Calculated properties

| Compound | System | Functional | Remark | Result |
|---|---|---|---|---|
| amorphous Ga-Zn oxide (Ga:Zn = 1:1) | Zn atom (bonded to 4 O; 3.23 Å from the defect) at an O vacancy with one H 2.4 Å away (charge -1; as H on metal; the missing O was bonded to 1 Ga and 2 Zn; the metals nearest to the vacant site are Ga at 1.4 Å, Zn at 1.6 Å, Zn at 1.7 Å, Ga at 3.3 Å and Ga at 3.4 Å) | r2SCAN | such values missed their lab check; a learned potential made the glass; metals trap two of the electrons | ⁶⁷Zn NQCC (C_Q) 18.8 MHz; quadrupolar asymmetry 0.88 |
| amorphous In-Zn-O with In:Zn = 1:2 | Zn atom (bonded to 4 O; 3.72 Å from the defect) at an O vacancy holding two H (charge 0; as two H on metals; the missing O was bonded to 1 In and 3 Zn; nearest metals Zn at 1.9 Å, Zn at 2.0 Å, In at 2.1 Å, Zn at 2.7 Å and Zn at 2.9 Å) | HSE06 on r2SCAN geometries | such values missed their lab check; a learned potential made the glass | ⁶⁷Zn NQCC (C_Q) 35.4 MHz |
| amorphous Ga-Zn-O with Ga:Zn = 1:5 | Zn atom (bonded to 5 O; 3.92 Å from the defect) at an O vacancy holding two H (charge 0; as two H on metals; the missing O was bonded to 1 Ga and 3 Zn; nearest metals Ga at 1.6 Å, Zn at 2.1 Å, Zn at 2.2 Å, Zn at 3.0 Å and Zn at 3.5 Å) | LAK on r2SCAN geometries | such values missed their lab check; a learned potential made the glass; includes a lasting rearrangement of the glass | ⁶⁷Zn NQCC (C_Q) -21.0 MHz |
| amorphous In-Zn oxide (In:Zn = 1:5) | Zn atom (bonded to 4 O; 3.78 Å from the defect) at an O vacancy holding one H (charge -1; as H on metal; the missing O was bonded to 1 In and 3 Zn; nearest metals Zn at 1.6 Å, Zn at 1.9 Å, In at 2.1 Å, Zn at 2.5 Å and Zn at 3.1 Å) | HSE06 on r2SCAN geometries | such values missed their lab check; a learned potential made the glass; it may ionize in a larger cell; metals trap two of the electrons, and in HSE06 such forms are almost never as stable as charge +1 | ⁶⁷Zn NQCC (C_Q) 16.7 MHz |
| amorphous phase of In-Ga-Zn-O with 2:1:3 cation stoichiometry | Zn atom (bonded to 4 O at 1.96 to 2.02 Å), quenched structure 3, no defects | HSE06 on r2SCAN geometries | such values missed their lab check; a learned potential made the glass | ⁶⁷Zn NQCC (C_Q) 21.4 MHz |
| amorphous Ga-Zn-O with Ga:Zn = 1:2 | Zn atom (bonded to 4 O at 1.94 to 2.13 Å), quenched structure 7, no defects | r2SCAN | such values missed their lab check; a learned potential made the glass | ⁶⁷Zn NQCC (C_Q) 32.5 MHz; quadrupolar asymmetry 0.64 |
| amorphous In-Ga-Zn oxide (In:Ga:Zn = 1:1:4) | Zn atom (bonded to 4 O; 3.96 Å from the defect) at an O vacancy (charge +2; the missing O was bonded to 1 In and 3 Zn; nearest metals Zn at 1.8 Å, Zn at 2.0 Å, Zn at 2.2 Å, In at 2.4 Å and Ga at 3.5 Å) | LAK on r2SCAN geometries | such values missed their lab check; a learned potential made the glass | ⁶⁷Zn NQCC (C_Q) -18.0 MHz |
| amorphous phase of In-Ga-Zn-O with 1:3:6 cation stoichiometry | Zn atom (bonded to 4 O at 1.92 to 2.00 Å) (the lower in coupling of 2 such), quenched structure 6, no defects | HSE06 on r2SCAN geometries | such values missed their lab check; a learned potential made the glass | ⁶⁷Zn NQCC (C_Q) -16.6 MHz |
| amorphous In-Zn-O with In:Zn = 1:1 | Zn atom (bonded to 4 O; 3.49 Å from the defect) at interstitial H (charge +1; as a hydroxyl; nearest metals In at 2.4 Å, Zn at 2.4 Å, In at 2.7 Å, Zn at 2.7 Å and In at 2.7 Å) | r2SCAN | such values missed their lab check; a learned potential made the glass; the sign means little, as η is near 1 | ⁶⁷Zn NQCC (C_Q) -12.8 MHz; quadrupolar asymmetry 0.94 |
| amorphous phase of In-Ga-Zn-O with 3:2:1 cation stoichiometry | Zn atom (bonded to 5 O at 1.91 to 2.22 Å), quenched structure 7, no defects | r2SCAN | such values missed their lab check; a learned potential made the glass | ⁶⁷Zn NQCC (C_Q) 21.4 MHz; quadrupolar asymmetry 0.38 |
| amorphous phase of In-Ga-Zn-O with 3:1:1 cation stoichiometry | Zn atom (bonded to 4 O; 3.98 Å from the defect) at an O vacancy holding one H (charge -1; as H on metal; the missing O was bonded to 2 In, 1 Ga and 1 Zn; nearest metals Zn at 2.0 Å, Ga at 2.1 Å, In at 2.3 Å, In at 2.5 Å and In at 3.2 Å) | LAK on r2SCAN geometries | such values missed their lab check; a learned potential made the glass; it may ionize in a larger cell; metals trap two of the electrons, and in HSE06 such forms are almost never as stable as charge +1 | ⁶⁷Zn NQCC (C_Q) 8.5 MHz |
| amorphous phase of In-Ga-Zn-O with 2:1:2 cation stoichiometry | Zn atom (neighbours O at 1.93, 1.96 and 2.05 Å; H at 1.64 Å; nearest metal In at 2.91 Å; 1.64 Å from the defect) at an O vacancy holding two H (charge 0; as two H on metals; the missing O was bonded to 3 In and 1 Zn; nearest metals In at 2.0 Å, Zn at 2.1 Å, In at 2.2 Å, In at 2.3 Å and Zn at 3.6 Å) | LAK on r2SCAN geometries | such values missed their lab check; a learned potential made the glass | ⁶⁷Zn NQCC (C_Q) 23.8 MHz; quadrupolar asymmetry 0.09 |
| amorphous phase of In-Ga-Zn-O with 4:1:1 cation stoichiometry | Zn atom (bonded to 4 O; 3.92 Å from the defect) at an O vacancy holding one H (charge +1; as H on metal; the missing O was bonded to 3 In; nearest metals In at 2.1 Å, In at 2.3 Å, In at 2.5 Å, In at 3.1 Å and In at 3.2 Å) | HSE06 on r2SCAN geometries | such values missed their lab check; a learned potential made the glass | ⁶⁷Zn NQCC (C_Q) 21.4 MHz |
| amorphous phase of In-Ga-Zn-O with 5:1:3 cation stoichiometry | Zn atom (bonded to 4 O at 1.90 to 2.00 Å), quenched structure 6, no defects | HSE06 on r2SCAN geometries | such values missed their lab check; a learned potential made the glass | ⁶⁷Zn NQCC (C_Q) -19.9 MHz |
| amorphous Ga-Zn-O with Ga:Zn = 2:1 | Zn atom (bonded to 4 O at 1.87 to 2.14 Å), quenched structure 4, no defects | r2SCAN | such values missed their lab check; a learned potential made the glass | ⁶⁷Zn NQCC (C_Q) 30.2 MHz; quadrupolar asymmetry 0.54 |
| amorphous In-Zn-O with In:Zn = 2:1 | Zn atom (bonded to 4 O; 3.30 Å from the defect) at interstitial H (charge -1; as H on metal; nearest metals Zn at 1.7 Å, In at 1.9 Å, In at 2.7 Å, In at 3.1 Å and In at 3.2 Å) | r2SCAN | such values missed their lab check; a learned potential made the glass; usually not the lowest form at this charge; the sign means little, as η is near 1 | ⁶⁷Zn NQCC (C_Q) -20.3 MHz; quadrupolar asymmetry 0.99 |